1. rhombohedral CsSbTe₂ (space group #160), shear strain of +3.6% between the [0001] and [11-20] directions: TASK (remark: doubtful) mh* (harmonic average over directions) 1.466 mₑ
2. tetragonal pentaerythritol (C₅H₁₂O₄), under 4 GPa: rVV10 mh* (harmonic average over directions) 2.183 mₑ
3. tetragonal perovskite strontium tin oxide, -3% biaxial strain parallel to (001): N12 (remark: doubtful) mh* (harmonic average over directions) 1.737 mₑ
4. rhombohedral Sc₃Al₃WO₁₂ (space group #146): DFT (PBEsol) mh* (harmonic average over directions) 5.891 mₑ